DFT results

DFT (r2SCAN) predicts that intermetallic LaAgAl2 [R-3m] has a mean Bader effective charge QB of La of 1.25 e, a mean Bader effective charge QB of Ag of -1.28 e and a mean Bader effective charge QB of Al of 0.01 e.

DFT (r2SCAN) gives ordered Mg0.75Zn0.25Pd [I4/mmm] a mean Bader effective charge QB of Mg of 1.59 e, a mean Bader effective charge QB of Pd of -1.27 e and a mean Bader effective charge QB of Zn of 0.30 e.

DFT (r2SCAN) predicts that YZrGa4 [Immm] has a mean Bader effective charge QB of Y of 1.60 e, a mean Bader effective charge QB of Zr of 1.44 e and a mean Bader effective charge QB of Ga of -0.76 e.

DFT (r2SCAN) predicts that YMgAlS4 (yttrium magnesium aluminum sulfide) [Imma] has a mean Bader effective charge QB of Y of 2.03 e, a mean Bader effective charge QB of Mg of 1.71 e, a mean Bader effective charge QB of Al of 2.35 e and a mean Bader effective charge QB of S of -1.52 e.

DFT (r2SCAN) predicts that YbAgF4 (ytterbium silver fluoride) [I4/mcm] has a mean Bader effective charge QB of Ag of 0.83 e, a mean Bader effective charge QB of Yb of 2.32 e and a mean Bader effective charge QB of F of -0.79 e.

DFT (r2SCAN) predicts that ordered Ge0.25Si0.75 [P-4m2] has a mean Bader effective charge QB of Ge of -0.38 e and a mean Bader effective charge QB of Si of 0.13 e.

DFT (r2SCAN) gives intermetallic Ru2AuZn9 [P4/mmm] a mean Bader effective charge QB of Ru of -0.53 e, a mean Bader effective charge QB of Au of -0.83 e and a mean Bader effective charge QB of Zn of 0.21 e.

DFT (r2SCAN) predicts that V2CSe [P63/mmc] has a mean Bader effective charge QB of V of 1.38 e, a mean Bader effective charge QB of C of -1.78 e and a mean Bader effective charge QB of Se of -0.98 e.